Simulation summary

Calculations on a surface O atom (bonded to Si, and to W of the adsorbate; 0.4 Å below the adsorbate-free surface's top heavy atom; one of 2 alike) beside the adsorbed product of the step O-H* + O-WF5* → (O)2WF4* + HF (earlier: WF6 binds at O-H and loses F as HF) on a-SiO2 functionalized with OH at 4.1 groups/nm² (coverage 0.69 per nm²) with r2SCAN+rVV10 (remark: one small patch, and a learned potential made the glass; the surface is metastable, as it has a lower form; the product may have lower forms) yield an O-Si bond distance of 1.66 Å and a surface–adsorbate O–W bond length of 1.88 Å.